Calculated properties

Q: What does r2SCAN give for tetragonal Mn₅ZnGa₄ (P4/mmm, tetragonal)?
A: The formation energy is -0.2 eV/atom.

Q: What does r2SCAN give for tetragonal TmMn₄Al₈ (I4/mmm, tetragonal)?
A: The formation energy is -0.4 eV/atom.

Task: estimate the r2SCAN+rVV10 result for rhombohedral Rb₈I₄Br₃Cl (R3̄m, rhombohedral).
Answer: formation energy -1.9 eV/atom

Task: estimate the r2SCAN result for orthorhombic CaMg₂ZnF₈ (Cmmm, orthorhombic).
Answer: formation energy -3.6 eV/atom

Task: estimate the r2SCAN result for tetragonal Y₂Pt₃CuAl₄ (P4̄m2, tetragonal).
Answer: formation energy -1.0 eV/atom

Q: What does r2SCAN+rVV10 give for Y5Te2 (C2/c)?
A: The formation energy is -0.8 eV/atom.

Task: estimate the r2SCAN+rVV10 result for orthorhombic ScSeCl (Pmmn, orthorhombic).
Answer: formation energy -2.2 eV/atom

Task: estimate the r2SCAN+rVV10 result for tetragonal C₇H₈N₂ (I4̄, tetragonal).
Answer: formation energy -0.1 eV/atom

Task: estimate the r2SCAN+rVV10 result for triclinic FeVSe₃ (P1, triclinic).
Answer: formation energy -0.6 eV/atom

Task: estimate the r2SCAN result for Ca6PN2Br3 (C2/m).
Answer: formation energy -1.7 eV/atom

Task: estimate the r2SCAN+rVV10 result for orthorhombic La₅Al₂Te₂ (Cmce, orthorhombic).
Answer: formation energy -1.0 eV/atom

Task: estimate the r2SCAN result for monoclinic Sr₃AgSn₃ (C2/m, monoclinic).
Answer: formation energy -0.7 eV/atom